First-principles data

formula; space group; case; theory; remark; result
aqueous etching of the Hf-O bond in a Hf(OH)3-OZr(OH)3 cluster modelling doped or mixed HfO2 by anionic OH⁻; -; reactants plus 3 explicit H2O, etchant conc. 1 M, hydrolysis route; ωB97M-V/C-PCM//B3LYP-D4; "this method missed its lab check; includes the metal's uptake of water; the metal may hold too few waters; forms with a further bridge, which can be much lower, were left out"; "Gibbs free energy of the reactant complex relative to the separated reactants at 25 °C -194.6 kJ mol⁻¹; transition-state Gibbs energy with respect to the separated reactants (Hf–O scission, 25 °C) -122.1 kJ mol⁻¹"
RhAl; Pm-3m, #221; bound Ar–vacancy pair, with the vacancy on the Al site,, Ar coordination: 8 Rh + 6 Al; r²SCAN; rough, from a coarse k-mesh; trace of the relaxation volume tensor 10.4 Å³
α-Al2O3; -; Ca_Al-V_O pair, charge 0, spin 1/2, about C1 symmetry, nucleus: O with 4 Al at 1.87 to 1.98 Å, 3.28 Å from the atom with the most spin; r2SCAN on HSE06 geometries; -; "quadrupolar coupling constant χ of oxygen-17 2.17 MHz; ∫(ρ↑ − ρ↓) dV over the atom's Voronoi cell 0.056 electrons"
monoclinic HfO2; -; Si_Hf-Si_Hf pair, defect charge -1, electron spin 1/2, point symmetry ~C1; PBEsol on HSE06 geometries; this charge is never the stable one; "sum of Hf atomic spin populations 0.05 electrons; sum of O atomic spin populations 0.38 electrons; sum of Si atomic spin populations 0.56 electrons"
antimony impurity at the (10-11)[1-210] symmetric tilt boundary in hexagonal close-packed ruthenium; -; 0.66 nm² per solute atom; r²SCAN; not checked against measurements; free-surface segregation energy, ΔE_seg^FS, relative to substitutional solute in bulk Ru, with the solute where cleavage leaves it (negative = segregation favored) -3.00 eV
aqueous Al-N scission with OH⁻ as the etching species (Al(OH)F(H2O)-NHAl(OH)2(H2O) cluster for AlN); -; reactants plus 3 explicit H2O, etchant conc. 1 M, hydrolysis route; r2SCAN-D4/SMD//B3LYP-D4; "this method missed its lab check; the metal has fewer neighbors than in many solids, so may react far more easily than its film; the metal may hold too few waters; ωB97M-V's barriers on metals are below measured ones; forms with a further bridge, which can be much lower, were left out"; "maximum Gibbs energy rise from the reactants or any minimum to a later transition state at 25 °C 43.1 kJ mol⁻¹; log10 of the pseudo-first-order Eyring rate constant per bond in s⁻¹ at 25 °C and 1 mol/L etchant 5.2"
NH3* → NH2* + H* on Mo(110) already carrying 1.8 × 10¹⁴ CH2CHCHCH2/cm²; -; lateral cell area: 1.12 nm²; harmonic transition-state theory on r2SCAN+rVV10//rev-vdW-DF2; "the same calculation in rev-vdW-DF2 missed its lab check on clean surfaces' barriers; the layer has a lower arrangement that the search missed"; "log₁₀ of the forward rate constant k_f (s⁻¹) at 200 °C 6.1; log₁₀ of the forward rate constant k_f (s⁻¹) at 300 °C 7.2; log₁₀ of the forward rate constant k_f (s⁻¹) at 400 °C 8.0; log₁₀(k_−1/s⁻¹), reverse step, per site with θ = 1 for each reacting adsorbate, T = 300 °C -4.3"
CdF2 (111); -; reaction Cd(NH3)* + 2 F* → Cd vacancy + CdF2(NH3)(g) at a top Cd atom (originally bonded to 7 F), A = 1.50 nm² per surface cell; HSE06-D3(BJ)//r2SCAN+rVV10; not checked against measurements; etch product desorption energy 4.50 eV